Simulation summary

Ga substituting for Ge in ZrGe in Pnma (1 in 16) was studied in DFT-r2SCAN, where its density of electronic states g(E) within roughly 0.4 eV on either side of the Fermi level equals 0.321 states/eV per atom.
I substituting for Se (4-fold site) in BaMgCuSe3 in Cmcm (1 in 18) was studied in DFT-PBEsol, where its density of electronic states g(E) within roughly 0.4 eV on either side of the Fermi level equals 0.623 states/eV per atom.
Within rVV10, germanium telluride in Fmmm (remark: doubtful: it relaxed to a cell whose proportions differ from the given one's by over 8%) is found to have a density of electronic states g(E) within roughly 0.4 eV on either side of the Fermi level of 0.249 states/eV per atom.
PtPdSi2 in Pmc21 was studied in DFT (LDA), where its density of electronic states g(E) within roughly 0.4 eV on either side of the Fermi level equals 0.263 states/eV per atom.
Within DFT-HSE06, CuGaAl in P4/nmm is found to have a density of electronic states g(E) within roughly 0.4 eV on either side of the Fermi level of 0.235 states/eV per atom.
Within DFT-r2SCAN, a neutral B interstitial in ScNbB3 in Cmcm (50-atom cell) is found to have a density of electronic states g(E) within roughly 0.4 eV on either side of the Fermi level of 0.266 states/eV per atom.
Fe15Ni in Pm-3m was studied in MS-PBEl, where its density of electronic states g(E) within roughly 0.4 eV on either side of the Fermi level equals 0.870 states/eV per atom, its spin polarization around the Fermi energy equals -16.66 % and its highest spin moment of any atom equals 2.601 Bohr magnetons.
Within DFT-HSE06, Ta5Mo3 in Pmm2 is found to have a density of electronic states g(E) within roughly 0.4 eV on either side of the Fermi level of 0.753 states/eV per atom.
Neutral antisite Ir on the W sublattice in W2IrCo in P4/mmm (32-atom simulation cell) was studied in HSE03, where its density of electronic states g(E) within roughly 0.4 eV on either side of the Fermi level equals 0.411 states/eV per atom.
Within DFT-r2SCAN, UFe8Al4 in C2/m (remark: doubtful) is found to have a density of electronic states g(E) within roughly 0.4 eV on either side of the Fermi level of 0.737 states/eV per atom, a spin polarization around the Fermi energy of -37.93 % and a highest spin moment of any atom of 2.502 Bohr magnetons.
I on the Se site in MgCu2SnSe4 in P-42m (x_I = 12.5%) was studied in r2SCAN+SOC, where its density of electronic states g(E) within roughly 0.4 eV on either side of the Fermi level equals 0.183 states/eV per atom.
Within r2SCAN-L, Mo2Ru2CN in Pm is found to have a density of electronic states g(E) within roughly 0.4 eV on either side of the Fermi level of 0.622 states/eV per atom.
Ni3Ga7 in Im-3m was studied in DFT (LDA), where its density of electronic states g(E) within roughly 0.4 eV on either side of the Fermi level equals 0.264 states/eV per atom.
Na substituting for Ca in SrCaSi4 in I-4m2 (1 in 5) was studied in DFT-PBEsol, where its density of electronic states g(E) within roughly 0.4 eV on either side of the Fermi level equals 0.302 states/eV per atom.
Rh2PtNi in P4/mmm was studied in rev-vdW-DF2, where its density of electronic states g(E) within roughly 0.4 eV on either side of the Fermi level equals 1.489 states/eV per atom, its spin polarization around the Fermi energy equals -18.72 % and its highest spin moment of any atom equals 0.801 Bohr magnetons.
Within DFT (LDA), Co on the Cr site in ScMoCr4 in F-43m (x_Co = 25%) is found to have a density of electronic states g(E) within roughly 0.4 eV on either side of the Fermi level of 1.168 states/eV per atom.
Within r2SCAN-L, a neutral vacancy on the Sc sublattice in Sc2IrCrO8 in Cmmm (24-atom simulation cell) is found to have a density of electronic states g(E) within roughly 0.4 eV on either side of the Fermi level of 0.385 states/eV per atom, a spin polarization around the Fermi energy of -13.23 %, a net spin magnetisation per cell of 1.03 Bohr magnetons and a highest spin moment of any atom of 1.372 Bohr magnetons.
SnGe2Si4C3 in Cm was studied in DFT-r2SCAN, where its density of electronic states g(E) within roughly 0.4 eV on either side of the Fermi level equals 0.136 states/eV per atom.
Within DFT-HSE06, the neutral Ca self-interstitial in Ca2Zn3Ga4Al in P-4m2 (30-atom simulation cell) is found to have a density of electronic states g(E) within roughly 0.4 eV on either side of the Fermi level of 0.197 states/eV per atom.
Neutral antisite Ge on the vanadium sublattice in Ti2VGe2 in P4/mbm (30-atom simulation cell) was studied in DFT-r2SCAN, where its density of electronic states g(E) within roughly 0.4 eV on either side of the Fermi level equals 0.552 states/eV per atom.
Within r2SCAN+SOC, HfGaS in P4/nmm is found to have a density of electronic states g(E) within roughly 0.4 eV on either side of the Fermi level of 0.339 states/eV per atom.
VFeP in Pnma was studied in rSCAN, where its density of electronic states g(E) within roughly 0.4 eV on either side of the Fermi level equals 0.652 states/eV per atom.
Zn on the Pt site (next to 4 Ag and 8 Pt) in ZrPt6Ag in P4/mmm (x_Zn = 4.17%) was studied in HISS, where its density of electronic states g(E) within roughly 0.4 eV on either side of the Fermi level equals 0.509 states/eV per atom.
Within DFT-r2SCAN, Hf on the Ta site in TaWMo4Al2 in R-3m (1/4 substitution) is found to have a density of electronic states g(E) within roughly 0.4 eV on either side of the Fermi level of 0.937 states/eV per atom.
Within HSE12, NbNiAl2 in I-4m2 is found to have a density of electronic states g(E) within roughly 0.4 eV on either side of the Fermi level of 0.566 states/eV per atom.
A neutral W vacancy in WAl3 in Pmm2 (32-atom cell) was studied in DFT-HSE06, where its density of electronic states g(E) within roughly 0.4 eV on either side of the Fermi level equals 0.207 states/eV per atom.
Within DFT-PBEsol, Ga on the In site (6-fold site) in In3S4 in I41/amd (1/12 substitution) is found to have a density of electronic states g(E) within roughly 0.4 eV on either side of the Fermi level of 0.308 states/eV per atom.
Within DFT-HSE06, Sn on the In site (site 1 of 4) in In4GaAlSb6 in C2 (1/12 substitution) is found to have a density of electronic states g(E) within roughly 0.4 eV on either side of the Fermi level of 0.356 states/eV per atom.
Within DFT-r2SCAN, WTi2Si2C5 in R3m (remark: doubtful: the average over energy may be far from the value at the Fermi level itself, and can even change the other way) is found to have a density of electronic states g(E) within roughly 0.4 eV on either side of the Fermi level of 0.266 states/eV per atom.
Ti10Ga3As3 in P-62m was studied in r2SCAN+rVV10, where its density of electronic states g(E) within roughly 0.4 eV on either side of the Fermi level equals 0.680 states/eV per atom.
LaZnSi in P-6m2 was studied in r2SCAN+SOC, where its density of electronic states g(E) within roughly 0.4 eV on either side of the Fermi level equals 0.595 states/eV per atom.
Within DFT-r2SCAN, Br on the P site in Y6SbP2Se3 in P-1 (1/6 substitution) is found to have a density of electronic states g(E) within roughly 0.4 eV on either side of the Fermi level of 0.349 states/eV per atom.